Computed values

With r²SCAN, we obtain for Al-site Cl at the [001] symmetric tilt Σ5 (310) boundary in the L1₂ intermetallic Al3Sc (segregation site: most compressed Al, boundary area per solute atom = 1.06 nm²) (remark: not checked against measurements) a segregation energy from a substitutional site in bulk Al3Sc (negative if bound) of -1.45 eV.